r2SCAN gives BaCuAgSn2 (space group I-4m2) a DOS at the Fermi level of 0.37 per eV per atom.

r2SCAN predicts that CaMg₄Sn₂ (space group P4₂/mnm, #136) has a DOS at the Fermi level of 0.36 per eV per atom.

r2SCAN+rVV10 predicts that NiTh₅Se₄ (space group I4/m, #87) has a DOS at the Fermi level of 0.65 per eV per atom.

r2SCAN+rVV10 gives La6RuIr2Br3 (space group C2/m) a DOS at the Fermi level of 0.38 per eV per atom.